DFT results

When an O atom (bonded to 2 In and 2 Zn at 2.04 to 2.21 Å) in low-density a-InGaZnO4 model with ρ = 5.53 g·cm⁻³ (defect-free, quenched sample 2) is calculated with LAK on r²SCAN geometries (remark: such values missed their lab check; a learned potential made the glass), the ¹⁷O quadrupole coupling C_Q (eQV_zz/h) is 0.80 MHz.
When wurtzite AlN with Dy on 8.33% of the cation sites (stress-free, one quasi-random Al44Dy4N48 cell, uniform polarization reversal through the layered hexagonal structure) is calculated with r²SCAN+rVV10 (remark: 4f levels left out), the transition-state cell volume normalised by the number of cation sites is 20.63 Å3, the c/a ratio in the transition-state geometry is 1.269 and the calculated Eg (at the transition state) is 3.27 eV.
We ran vdW-DF2 on TiCl4 on O-terminated TiN(111), with a full O layer occupying the next N layer's sites (coverage 1.08 per nm², intact) (remark: not checked against measurements; an idealized termination) and found that its binding energy to the surface (negative if bound) is -0.42 eV.
When hydrogen interstitial (H_i) in amorphous In-Ga oxide with In:Ga = 3:1 (180-atom sample no. 5, Fermi level at the conduction band minimum, against ½H2) is calculated with HISS (remark: a learned potential made the glass; the activation energy is too high, to judge by measurements), the E_form,min + E_mig (long-range), charge +1 is 0.47 eV.
We ran rev-vdW-DF2 on r²SCAN+rVV10 geometries on the reaction Si-H + NH3 → Si-NH2 + H2 of one molecule with one Si-H bond in hydrogenated amorphous silicon nitride (a-SiN:H, 20 at.% H, Si44N62H26 supercell) (at one 1.49 Å bond picked for a low product, with the attacked Si bonded to 1 H and 3 N, and the leaving H to 1 Si) (remark: the same calculation in r2SCAN+rVV10 missed its lab check on reaction energies; the glass is a bond-switching model; other bonds change too) and found that its ΔEr (free gas + empty glass → reacted glass + free gaseous byproduct, < 0 if favorable) is -0.90 eV.
We ran scalar-relativistic r²SCAN on a free pair of neutral selenium and barium atoms (lowest electronic state found, the interaction energy over the bare nuclei's repulsion) (remark: not checked against measurements) and found that its Coulomb screening function at an internuclear distance of 0.3 Å is 0.120, its Coulomb screening function at an internuclear distance of 0.35 Å is 0.0955, its Coulomb screening function at an internuclear distance of 0.4 Å is 0.0751, its Coulomb screening function at an internuclear distance of 0.45 Å is 0.0597, its Coulomb screening function at an internuclear distance of 0.5 Å is 0.0486 and its Coulomb screening function at an internuclear distance of 0.6 Å is 0.0335.
When gaseous GaCl(OiPr) (name: chloro(isopropoxo)gallium) is calculated with ωB97M-V without VV10//ωB97X-D3(BJ), the dipole moment is 3.43 D.
When NO adsorbed on OH-terminated amorphous HfO2 (6.7 OH nm⁻²) (coverage 0.84 per nm², intact) is calculated with ωB97M-V//r²SCAN+rVV10 (remark: not checked against measurements; one small patch, and a learned potential made the glass), the binding energy to the surface (negative if bound) is -0.36 eV.
We ran r²SCAN on LiTaO3 [R3c] (LiNbO3-type structure, in shear on (11-20) along [1-100], other stresses relaxed) and found that its d(Ta–O) of the most stretched bond at shear strain γ = 0% is 2.068 Å, its d(Ta–O) of the most stretched bond at shear strain γ = 1.4% is 2.081 Å, its d(Ta–O) of the most stretched bond at shear strain γ = 3.5% is 2.104 Å, its d(Ta–O) of the most stretched bond at shear strain γ = 7% is 2.157 Å, its d(Ta–O) of the most stretched bond at shear strain γ = 10.5% is 2.223 Å and its d(Ta–O) of the most stretched bond at shear strain γ = 14% is 2.322 Å.
When the gas-phase dissociation Hf(NMe2)2(OiPr) → Hf(NMe2)2 + OiPr is calculated with PBE0-D3(BJ)//ωB97X-D3(BJ) (remark: not checked against measurements), the ΔE_diss(0 K) is 5.01 eV.
When an extra Ru atom in amorphous ZrO2 (Fermi level at mid-gap) is calculated with DD-PBE0 on r²SCAN geometries (remark: not checked against measurements; a learned potential made the glass), the thermodynamically stable charge state is 2 e.
We ran r²SCAN with HSE06 band edges on the Fe_i defect in AlN (remark: a lower state may be missing) and found that its maximum stable charge state is 3 e.